First-principles data

When phosphorus on the sulfur site (site 5 of 7) in trigonal S7 Ta2 Te1 W2 (P3m1, no. 156) (1/21 substitution) is calculated with HSE06+D3(BJ), the substitution energy is 2.38 eV.